First-principles data

rhombohedral Mg3CrO6 (R3); r²SCAN; median energy of the optical transitions 2.238 eV